Simulation summary

Formula; Space group; System; Theory; Remark; Result
β-Si3N4; P63/m; Hf on Si's site next to a vacancy of N, charge +1, on the N site with 3 Si at 1.73 Å; r2SCAN; such values missed their lab check; "defect-induced change in the 1s binding energy of one nitrogen atom 2.3 Å from the center of the defect (initial-state model, relative to the perfect crystal) 0.24 eV; N 1s core-electron binding energy shift ΔCEBE referenced to defect-free bulk (initial-state model, mean of 2 atoms at a distance of 2.4 Å from the defect centre) 0.04 eV; defect-induced change in the 1s binding energy of one nitrogen atom 2.5 Å from the center of the defect (initial-state model, relative to the perfect crystal) 1.49 eV; N 1s core-electron binding energy shift ΔCEBE referenced to defect-free bulk (initial-state model, mean of 2 atoms at a distance of 2.9 Å from the defect centre) 0.98 eV; N 1s core-electron binding energy shift ΔCEBE referenced to defect-free bulk (initial-state model, mean of 2 atoms at a distance of 3.1 Å from the defect centre) 0.77 eV; N 1s core-electron binding energy shift ΔCEBE referenced to defect-free bulk (initial-state model, mean of 2 atoms at a distance of 3.4 Å from the defect centre) 0.78 eV"
Al1 N1; -; B on the Al site neighboring the N vacancy (B_Al–V_N), charge state -1; r2SCAN; such values missed their lab check; "initial-state N 1s core-level binding-energy shift relative to the perfect crystal (single atom 3.6 Å from the defect center, lower value of the 2 inequivalent sites at that distance) -0.52 eV; initial-state chemical shift of the nitrogen 1s binding energy, referenced to the perfect lattice, for the atom with the higher value of 2 distinct kinds lying 3.6 Å from the centre of the defect -0.34 eV; defect-induced change in the 1s binding energy of one nitrogen atom 4.7 Å from the center of the defect (initial-state model, relative to the perfect crystal) -0.53 eV; defect-induced change in the 1s binding energy of one nitrogen atom 5.5 Å from the center of the defect (initial-state model, relative to the perfect crystal) -0.55 eV"
Ga1 N1; -; F at an interstitial site (F_i), charge state -1; r2SCAN; such values missed their lab check; "N 1s core-electron binding energy shift ΔCEBE referenced to defect-free bulk (initial-state model, mean of 3 atoms at a distance of 2.3 Å from the defect centre) -0.74 eV; N 1s core-electron binding energy shift ΔCEBE referenced to defect-free bulk (initial-state model, mean of 3 atoms at a distance of 2.4 Å from the defect centre) -0.81 eV"
Si2N2O; Cmc21; B on Si's site next to a vacancy of O, charge +1; r2SCAN; such values missed their lab check; "defect-induced change in the 1s binding energy of one nitrogen atom 1.8 Å from the center of the defect (initial-state model, relative to the perfect crystal) 0.76 eV; N 1s core-electron binding energy shift ΔCEBE referenced to defect-free bulk (initial-state model, mean of 2 atoms at a distance of 1.9 Å from the defect centre) 0.61 eV; defect-induced change in the 1s binding energy of one oxygen atom 3.3 Å from the center of the defect (initial-state model, relative to the perfect crystal) 0.64 eV; defect-induced change in the 1s binding energy of one nitrogen atom 3.4 Å from the center of the defect (initial-state model, relative to the perfect crystal) 0.31 eV; N 1s core-electron binding energy shift ΔCEBE referenced to defect-free bulk (initial-state model, mean of 2 atoms at a distance of 3.6 Å from the defect centre) 1.50 eV; defect-induced change in the 1s binding energy of one nitrogen atom 3.8 Å from the center of the defect (initial-state model, relative to the perfect crystal) 1.68 eV"